Calculated properties

formula	space group	case	theory	remark	average electron effective mass [m_e]	measured
ordered Sb2S1.5Se1.5	Pm, No. 6	under biaxial strain of -1.2% in the (001) plane	PBE+D3(BJ)	doubtful	0.49	-
ordered Hf0.25Ti0.75O2	Immm, No. 71	under biaxial strain of +2.25% in the (001) plane	AM05	doubtful	1.03	-
SrPbTi2O6	Pmm2, No. 25	-	r2SCAN	doubtful	0.72	-
NaH6SeO6F	R3	-	LDA	-	0.85	-
Pb2HfTiO6	Amm2, No. 38	-	r2SCAN	doubtful	1.13	-
GeSi11	C2, No. 5	sheared by +0.75% between the [100] and [010] axes	r2SCAN	doubtful	0.28	-
Hf3TiO8	C222	-	PBE	-	1.01	-
ordered Zr0.5Ti0.5O2	P-4m2, No. 115	-	PBE	doubtful	1.04	-
CsLuS2O8	C2/m, No. 12	+1.5% biaxial strain parallel to (100), zero out-of-plane strain	PBE	-	0.53	-
Cd2SeSO8	Amm2	-0.8% biaxial strain in the (001) plane	PBE	-	0.40	-
K4CdP2	R-3m, No. 166	+0.8% uniaxial strain parallel to [11-20]	PBEsol	-	0.27	-
TaNb2AsO10	Pm, No. 6	4 GPa	r2SCAN	-	0.73	-
GaB5N6	P-62m, No. 189	-	rev-vdW-DF2	doubtful	1.01	-
TiO2	P3221, No. 154	in the SnO2 lattice	LDA	-	1.84	unstrained TiO2 (anatase, I41/amd): electron mass = 1 m_e (approximate)
ordered Sc0.125Al0.875N	Cm, No. 8	sheared by +3% between the [100] and [001] axes	LDA	-	0.34	-
ordered Hf0.75Zr0.25O2	C222, No. 21	-	PBEsol	-	0.61	-
MgCo2O4	Pmmn, No. 59	-	LDA	-	0.93	-
SnS2	-	2D sheet	PBE+SOC	-	0.36	-
CrAlO2Cl2	Pmm2, No. 25	+3% uniaxial strain parallel to [010]	LDA+U	doubtful	1.16	-
InGa5Se4S2	Cm, No. 8	under biaxial strain of +3.6% in the (100) plane	PBE+D3(BJ)	-	0.12	-
GeBiSb3S7	P3m1, No. 156	-	rev-vdW-DF2	-	0.21	-
Sc2InGaS6	R3	-	LDA	-	0.48	-
SnPbBr4	P2/m, No. 10	-	rev-vdW-DF2	-	0.38	-
CuSbS2	Pnma, No. 62	sheared by +1.8% between the [100] and [001] axes	LDA	-	0.74	-